Computed values

HSE03 predicts that the Sn₂Ni₂ScLa(10-10) surface (space group No. 164) (11.5 Å thick film) has a vacuum work function of 4.6 eV.
r2SCAN meta-GGA predicts that the Cu₂Ag₃Co(11-20) surface (space group No. 156) (5.4 Å thick film) has a vacuum work function of 4.2 eV.
HSE06+D3(BJ) predicts that a free-standing 2D crystal of Fe₂Te (space group No. 164) (1 layer thick) (remark: doubtful) has a vacuum work function of 4.1 eV.
rMGGAC gives the Mo₄V(001) surface (space group No. 12) (8.0 Å thick film) a vacuum work function of 3.9 eV.
HSE06 hybrid DFT predicts that the (100) surface of La5NS4 (space group I4/mmm) (8.1 Å film) has a vacuum work function of 2.6 eV.
HSE06 hybrid DFT gives the Sc₃C(11-20) surface (space group No. 166) (4.9 Å thick film) a vacuum work function of 3.2 eV.
HSE06 hybrid DFT predicts that the Ru₃Mo₂W(11-20) surface (space group No. 187) (8.2 Å thick film) has a vacuum work function of 4.2 eV.
optPBE-vdW predicts that the Sn₂Zn₂SrBa(11-20) surface (space group No. 164) (6.9 Å thick film) has a vacuum work function of 3.7 eV.
r2SCAN meta-GGA predicts that a thin (100)-oriented layer of GaCuPd (film thickness ~8 Å) has a vacuum work function of 4.5 eV.
HISS gives a thin (001)-oriented layer of Sn₂In₂Mg₅ (thickness t ≈ 12 Å (ordered-cell indices), Al substitution at the outermost In sites) a vacuum work function of 3.8 eV.
HISS gives the copper germanide(100) surface (space group No. 139) (7.3 Å thick film) a vacuum work function of 4.6 eV. Measurements on Cu3Ge (Pmmn) find a work function of 4.47 eV (epitaxial film on sapphire, average value, Kelvin probe force microscopy).
r2SCAN+D3(BJ)-ATM gives the (010) surface of Ba3LaO4 (space group C2/m) (3.8 Å film) a vacuum work function of 2.2 eV.
r2SCAN+D3(BJ)-ATM+SOC gives the (100) surface of LaAgCuGe2 (space group I-4m2) (4.3 Å film) a vacuum work function of 3.8 eV.
GGA-PBEsol predicts that the Al₅CuRu₄(110) surface (space group No. 123) (8.5 Å thick film) has a vacuum work function of 4.8 eV.
GGA-PBEsol gives a thin (100)-oriented layer of Ni₅Pt₄ (slab thickness ca. 8 Å, Miller indices {110} in the underlying cubic lattice, Fe substitution at the outermost Ni positions) a vacuum work function of 4.6 eV.
HSE06 hybrid DFT predicts that a (110) film of YAg2In (about 10 Å thick, with Cd for the outermost Ag) has a vacuum work function of 4.0 eV.
DFT-LDA predicts that the (001) surface of MgHfSb (space group P4/nmm) (7.3 Å film) has a vacuum work function of 3.8 eV.
r2SCAN meta-GGA predicts that the Cu₂LuSi₂(100) surface (space group No. 139) (7.7 Å thick film) has a vacuum work function of 4.3 eV.
GGA-PBEsol gives the BiSc₂O₂(101) surface (space group No. 139) (3.5 Å thick film) a vacuum work function of 3.7 eV.
r2SCAN meta-GGA predicts that the Au₂Pt₃(10-11) surface (space group No. 166) (9.7 Å thick film) has a vacuum work function of 5.4 eV.
HSE06 hybrid DFT gives the Al₄Ag₂Ni(100) surface (space group No. 107) (7.1 Å thick film) (remark: doubtful: the cells may differ in a second way, such as a distortion that only some of them made, so their differences needn't come from the stated change) a vacuum work function of 4.2 eV.
r2SCAN+SOC predicts that the PdBa₂Ge(11-20) surface (space group No. 160) (4.5 Å thick film) has a vacuum work function of 2.6 eV.
HSE06 hybrid DFT gives the (11-20) surface of SrIrNiZn (space group R3m) (4.2 Å film) a vacuum work function of 3.8 eV.
HSE06 hybrid DFT gives the (010) surface of Zr2Co2Al (space group Immm) (13.0 Å film) a vacuum work function of 4.0 eV.